Simulation summary

- Al$_2$ZnGeN$_4$ (Pmn2$_1$): DD-RSH-CAM with spin-orbit coupling theoretical lowest direct band-to-band transition energy minus band gap in DD-RSH-CAM 0.00 eV
- Al$_2$MgGeN$_4$ (I$\bar{4}$2m): DD-RSH-CAM with spin-orbit coupling theoretical lowest direct band-to-band transition energy minus band gap in DD-RSH-CAM 0.00 eV
- thortveitite-type Sc2Ge2O7 (C2/m): DD-RSH-CAM with spin-orbit coupling theoretical lowest direct band-to-band transition energy minus band gap in DD-RSH-CAM 0.02 eV
- ZnAgLaAs$_2$ (P3m1): DD-RSH-CAM with spin-orbit coupling theoretical lowest direct band-to-band transition energy minus band gap in DD-RSH-CAM 0.13 eV
- beta-InSe (P63/mmc): DD-RSH-CAM with spin-orbit coupling theoretical lowest direct band-to-band transition energy minus band gap in DD-RSH-CAM 0.00 eV
- ErRbS$_2$ (R$\bar{3}$m): DD-RSH-CAM (remark: 4f levels left out) theoretical lowest direct band-to-band transition energy minus band gap in DD-RSH-CAM 0.84 eV
- HgRb$_4$S$_3$ (Cc): DD-RSH-CAM with spin-orbit coupling theoretical lowest direct band-to-band transition energy minus band gap in DD-RSH-CAM 0.00 eV
- beta-NaFeO2-type InLiS$_2$: DD-RSH-CAM with spin-orbit coupling theoretical lowest direct band-to-band transition energy minus band gap in DD-RSH-CAM 0.00 eV
- SnGa$_2$SiS$_6$ (Fdd2): DD-RSH-CAM with spin-orbit coupling theoretical lowest direct band-to-band transition energy minus band gap in DD-RSH-CAM 0.00 eV
- SiBrCl$_2$ (P2$_1$/c): DD-RSH-CAM with spin-orbit coupling theoretical lowest direct band-to-band transition energy minus band gap in DD-RSH-CAM 0.02 eV
- AlS (R3m): DD-RSH-CAM theoretical lowest direct band-to-band transition energy minus band gap in DD-RSH-CAM 1.10 eV
- Rb2Se2O5 (P1): DD-RSH-CAM with spin-orbit coupling theoretical lowest direct band-to-band transition energy minus band gap in DD-RSH-CAM 0.09 eV
- TaLiO$_2$ (R3m): DD-RSH-CAM with spin-orbit coupling theoretical lowest direct band-to-band transition energy minus band gap in DD-RSH-CAM 0.00 eV
- alpha-RbN3 (I4/mcm): DD-RSH-CAM with spin-orbit coupling theoretical lowest direct band-to-band transition energy minus band gap in DD-RSH-CAM 0.00 eV
- Rb$_4$OBr$_2$ (I4/mmm): DD-RSH-CAM with spin-orbit coupling theoretical lowest direct band-to-band transition energy minus band gap in DD-RSH-CAM 0.00 eV
- sillenite-type Bi$_{12}$GeO$_{20}$: DD-RSH-CAM with spin-orbit coupling theoretical lowest direct band-to-band transition energy minus band gap in DD-RSH-CAM 0.29 eV